Computed values

compound & symmetry & case & method & remark & E_form [eV] \\
\hline
PtPdSi & I4̄m2 & neutral vacant Pt site, 24-atom cell, μi = μi(pure element) & GGA-PBEsol & - & 2.18 \\
TiReGe & P31m & neutral Ge-on-Ti antisite, 27-atom cell, from the pure elements & PET-MAD-S 1.6 (machine-learned potential) & - & 3.31 \\
Mg₆HgSn & P4/mmm & neutral Hg-on-Sn antisite, 32-atom cell, μi = μi(pure element) & BLYP & doubtful: it includes the strain energy of another functional's geometry & -0.75 \\
ZrO2 & P42/nmc & neutral O vacancy, 48-atom cell, Zr-rich & GGA-PBEsol & - & 0.62 \\